Calculated properties

* Cr in the Mo Σ17 (530)[001] symmetric tilt GB (bcc), 1 solute atom per 0.87 nm²: DFT (r2SCAN) (remark: only its sign was checked against measurements) Rice-Wang change in the work of separation per solute atom (negative if embrittling) (solute left where the cleavage finds it) -0.05 eV, change in the work of separation per area (solute left where the cleavage finds it) -0.01 J/m²
* fcc Cu symmetric tilt Σ5 (310)/[001] GB with Be solute, 1 solute atom per 0.81 nm²: DFT (r2SCAN) (remark: only its sign was checked against measurements) Rice-Wang change in the work of separation per solute atom (negative if embrittling) (solute at its most stable site on either fracture surface) 0.46 eV, change in the work of separation per area (solute at its most stable site on either fracture surface) 0.09 J/m²